First-principles data

[GGA-PBE] Co1 Fe2 Ni3 Pt2 in C2/m: average distance between Ni and its 12 nearest neighbours = 2.609 Å
[GGA-PBE] Co1 Fe2 Mn1 Ni2 Pt2 in C2/m: average distance between Ni and its 12 nearest neighbours = 2.628 Å, average distance between Mn and its 12 nearest neighbours = 2.628 Å
[GGA-PBEsol] Co2 Ni2 Rh1 in Immm: average distance between Ni and its 12 nearest neighbours = 2.518 Å
[GGA-PBE] VMoCo2Ni2 in C2: average distance between Ni and its 12 nearest neighbours = 2.555 Å, average distance between Co and its 12 nearest neighbours = 2.551 Å